Simulation summary

## ZrVF6 [Fm-3m]
r²SCAN with the gap of HSE06, with independent particles results
film's extinction coefficient k at 365 nm: 0.91
film's refractive index n at 365 nm: 2.08

## Ca3TeSe2 [Immm]
r²SCAN+rVV10 results
shear modulus: 33 GPa
Young's modulus: 81 GPa

## ScTi3N4 [Pm-3m]
r²SCAN results
shear modulus: 195 GPa
Young's modulus: 472 GPa

## TiRuO4 [Cmmm]
r²SCAN results
width of the hyperbolic range of photon energy: 0.00 eV
chroma C*: 13
lightness L*: 54
redness a*: 8
yellowness b*: -10
share of sunlight that a flat surface absorbs: 68 %

## Pt4Au5 [I4/mmm]
vdW-DF-cx results
density: 20.11 g/cm³
energy above competing phases: 44 meV/atom
states at Fermi level: 0.72 per eV per atom

## Cu2InAlS4 [I-4]
derived from AMSET without the carriers' screening of phonons (r²SCAN's bands fitted to HSE06's, with spin-orbit coupling), and from the phonons' Boltzmann equation (r²SCAN) results
peak figure of merit with electrons at 600 K for the lattice scaled from 300 K: 0.107

## Cu2Ga2SeS3 [C2]
DD-r²SCANH with spin-orbit coupling results
excess of the least direct gap over the band gap by DD-r2SCANH: 0.00 eV

## BaMg2Bi2 [P-3m1]
r²SCAN+rVV10 results
formation energy: -0.79 eV/atom